First-principles data

| Formula | Case | Theory | Remark | Quadrupole coupling C_Q of ¹⁷O [MHz] |
|---|---|---|---|---|
| reduced-density amorphous InGaZnO₄ (ρ = 5.24 g cm⁻³) | O atom (bonded to 2 In and 1 Ga at 1.95 to 2.07 Å), defect-free, quenched sample 6 | HSE06 on r2SCAN geometries | such values missed their lab check; a learned potential made the glass | 5.73 |